Simulation summary

outward N diffusion at Al3Ti(110) (Al-terminated), N areal density 1.4 nm⁻², from the energetically preferred site 2.15–5 Å below the surface to that in the top 2.15 Å by BEEF-vdW + harmonic transition-state theory on rescaled rev-vdW-DF2 geometries and vibrations (remark: not checked against measurements) -> log₁₀ rate constant (s⁻¹) at 200 °C 0.4, log₁₀ rate constant (s⁻¹) at 300 °C 2.6, log₁₀ rate constant (s⁻¹) at 400 °C 4.1
the reaction Zr(N(CH3)2)4* → Zr(N(CH3)2)3* + N(CH3)2* on Al-terminated D023-ZrAl3(110) by rev-vdW-DF2 (remark: this method missed its lab check) -> barrier height from the adsorbed reactant to the transition state 0.17 eV, TS energy vs. gas-phase reactant -2.40 eV
Si on C's site near the interface of SiO2 on 4H-SiC(1-100), 1.9 Å into the 4H-SiC from interface 1, at a site bonded to 4 Si by r2SCAN (remark: one site in one model; shallow levels aren't counted) -> q(EF = E_VBM), 4H-SiC 1 e, q(EF = EC), 4H-SiC 0.00 e
a parallel bilayer of MgCl2 on PtS2 in AbC BcA stacking, sites lettered from the bottom, anions in capitals, strained to a common lattice by rev-vdW-DF2 (remark: not checked against measurements) -> valence band edge referenced to the upper vacuum level -6.404 eV, conduction band edge Ec relative to the vacuum level on the upper side -4.684 eV
the gas-phase dissociative ionization e⁻ + ScH(OiPr)2 → ScH(OiPr) + OiPr⁺ (rearranged) + 2 e⁻ by B2GP-PLYP-D3(BJ)//ωB97X-D3(BJ) (remark: not checked against measurements) -> thermodynamic threshold energy at 0 K 10.84 eV
OH-covered monoclinic HfO2(-111) (2.3 terminal OH nm⁻², 2.3 bridging OH nm⁻²), band of the rock of CH2 bonded to C and Si (mixed with the rock of CH2 bonded to two C; the lower in wavenumber of 2 such; one mode per cell) at the reacting site after the step O-H* + Si(nPr)Cl3 → O-Si(nPr)Cl2* + HCl, 1.3 nm² surface cell by PBEsol (remark: not checked against measurements; the product may have lower forms) -> IR intensity per cell from the dynamic dipole normal to the surface 8.8 km/mol
amorphous 2:3:1 indium-gallium-zinc oxide, In atom (bonded to 6 O at 2.10 to 2.61 Å), undefected host, quenched structure no. 7 by r²SCAN with semicore states (remark: such values missed their lab check, which had only other elements; a learned potential made the glass) -> quadrupole coupling constant C_Q of ¹¹⁵In 183 MHz
Mo3Si (Pm-3n, no. 223), freestanding 1.16 nm (100) film, 9-atomic-layer film at 300 K, mixed Mo–Si termination at each surface, current flow along the less conducting <100> direction in the film plane by r2SCAN (remark: not checked against measurements) -> ballistic conductance per unit width 10.6 G₀/nm, Sharvin conductance per unit cross section GSh/A 0.709 ×10¹⁵ S/m², (G_bal/A)/(G_bal/A)_bulk 0.858, fraction of bulk conductivity at the same constant scattering time 0.606
reaction Ru(CH2CHCH2)2(cod)* → Ru(CH2CHCH2)(CH2CHCH)(cod)* + H* on Ru(0001) precovered with 7.5 CO per nm², 1.59 nm² cell, cod: 1,5-cyclooctadiene by harmonic transition-state theory on rev-vdW-DF2 (remark: this method missed its lab check on clean surfaces' barriers; may be too fast, as any rise to the separated fragments isn't counted) -> log10 kf(200 °C) in s⁻¹ 8.0, log10 kf(300 °C) in s⁻¹ 8.9, log10 kf(400 °C) in s⁻¹ 9.5
a-InGaZnO4 with 6.9 surface OH sites per nm², band of the O-H stretch of weakly hydrogen-bonded OH bonded to Ga and In (one mode per cell) at the reacting site after the step O-Si(SiCl3)Cl2* + H2O → O-Si(SiCl3)Cl(OH)* + HCl (earlier: Si2Cl6 binds at O-H and loses Cl as HCl; SiCl3 = trichlorosilyl), 1.2 nm² surface cell by r²SCAN+rVV10 (remark: such values missed their lab check in r2SCAN+rVV10; one small patch, and a learned potential made the glass; the product may have lower forms; rough for a hydrogen-bonded group) -> anharmonic frequency (Morse estimate) 3524 cm-1
W(110) + 4.7 S/nm² (adsorbed on the bare surface), reaction S(g) → S(surface), 0.85 nm² supercell by r²SCAN+rVV10 (remark: this method missed its lab check) -> mean reaction energy between zero coverage and this coverage -6.49 eV
NbSi2 (P6_222, no. 180), H_i diffusion by r²SCAN+rVV10 on rescaled r²SCAN geometries (remark: not checked against measurements) -> migration energy for three-dimensional diffusion excluding zero-point energy 0.53 eV, migration energy Em for three-dimensional diffusion including r2SCAN ZPE 0.50 eV
amorphous oxide of In and Ga in the atomic ratio 2:1, O atom (bonded to 3 In and 1 Ga; 2.76 Å from the defect) at an O vacancy (charge 0; the missing O was bonded to 1 In and 2 Ga; nearest metals Ga at 1.7 Å, Ga at 2.0 Å, In at 2.4 Å, In at 2.9 Å and Ga at 3.7 Å) by HSE06 on r²SCAN geometries (remark: such values missed their lab check; a learned potential made the glass; it may ionize in a larger cell) -> ¹⁷O quadrupolar coupling constant C_Q -2.65 MHz
orthorhombic (Pca2_1) Hf0.5Zr0.5O2(001) ferroelectric capacitor with O-terminated RuO2(100) electrodes at zero bias, 8 cation planes thick, ordered alloy, rutile RuO2 strained to fit the film, abrupt single-domain model, polarization counted from cubic fluorite, with 1 O added for each outermost cation at its top interface, polarized away from the top interface, planes counted from the interface that the polarization points away from by r²SCAN+rVV10 (remark: not checked against measurements) -> DOS at the Fermi level in cation layer 7 0.0025 per eV per cation, DOS at the Fermi level in cation layer 8 0.049 per eV per cation
amorphous oxide of In and Zn in the atomic ratio 1:2, In atom (with a share of the trapped electrons; neighbours O at 2.11, 2.21, 2.29 and 2.35 Å; nearest metal Zn at 2.64 Å; 1.54 Å from the defect) at an O vacancy (charge 0; the missing O was bonded to 2 In and 2 Zn; nearest metals In at 1.5 Å, Zn at 1.9 Å, Zn at 2.4 Å, In at 2.5 Å and Zn at 2.9 Å) by r²SCAN ΔSCF (remark: not checked against measurements; a learned potential made the glass; includes a lasting rearrangement of the glass) -> In 3d core-level shift (CLS) from the mean In binding energy in the pristine film -0.32 eV
Ge(110) surface with each topmost Ge atom bonded to one H atom, etch step (*Ge)(*GeH)2GeH + HCl(g) → (*GeH)2GeHCl + *GeH (HCl breaking the Ge-Ge back bond), cell area 1.36 nm² by rev-vdW-DF2//r²SCAN+rVV10 (remark: not checked against measurements) -> reactant adsorption energy (negative if bound) -0.15 eV, relative energy of the product (separated reactants = 0) -0.10 eV